| Compound | Symmetry | System | Method | Remark | Result |
|---|---|---|---|---|---|
| TiZrGe4O12 | C2, No. 5 | strained +2.4% in shear between [001] and [010] | DFT-PBE | - | ⟨dNN⟩ 1.792 Å; longest Ge–neighbour distance in the first coordination sphere 1.807 Å |
| TaSr2ScO6 | Pmm2, No. 25 | - | MACE-MPA-0 (machine-learned potential) | without LO-TO splitting | top zone-centre optical mode 786 cm^-1 |
| ordered GeTe0.25Se0.75 | R3m, No. 160 | [0001] axis strained uniaxially by +3.6% | DFT-PBE | doubtful | strain energy 2.106 meV per atom |
| VNbO4 | I-4m2 | +0.5% biaxial strain in the (100) plane | DFT-PBEsol | - | electronic density of states near the Fermi level (within about 0.2 eV) 0.572 states/eV per atom; spin polarization near the Fermi level 89.67 %; maximum local spin moment 1.656 μ_B; strain energy 0.280 meV per atom; half-trace of the in-plane stress tensor (compression negative) 1.174 GPa |